Calculated properties

We ran HISS on a (010) slab of Ga6P5Sb (Cm) (11.7 Å film) and found that its calculated minimum vertical band gap is 1.601 eV. We ran r2SCAN+rVV10 on a (010) slab of MoRhP (Pnma) (3.9 Å film) and found that its electron work function is 4.48 eV.